* ordered In0.25Al0.75P (No. 215), Re-on-In substitution, ordered alloy: r2SCAN (remark: the spin is unsure) local moment on the Re atom (charge -1, in its PAW sphere) 0.42 μB
* ordered Ga0.25Al0.75P (No. 215), Re-on-Al substitution, ordered alloy: r2SCAN (remark: the spin is unsure) local moment on the Re atom (charge -1, in its PAW sphere) 0.41 μB